Formula; Space group; System; Method; Result
Ag2SnSiTe4; P1; +4.5% uniaxial strain along [010]; PBEsol; "d_max from Te to its first coordination shell 3.561 angstrom; mean strain normal to the load axis -1.564 %"
Be2Zn2STe3; Pmm2; at 1.5 GPa; HSE06; "d_max from Te to its first coordination shell 2.592 angstrom; change in cell volume -2.292 %"